amorphous SiO₂ surface with 4.1 F atoms per nm², reaction F* + HfCp(NMe2)3 → NMe2* + Hf(C5H5)F(NMe2)2 (HfCp(NMe2)3 = (cyclopentadienyl)tris(dimethylamido)hafnium), 1.45 nm² supercell by r2SCAN+rVV10 (remark: one patch of a glass that a learned potential made; the slab has a lower form) => Bader charge of the reacting Si atom at the transition state 3.33 e, Bader charge of the reacting F atom at the transition state -0.78 e, Bader charge of the reacting Hf atom at the transition state 2.42 e, Bader charge of the reacting N atom at the transition state -1.51 e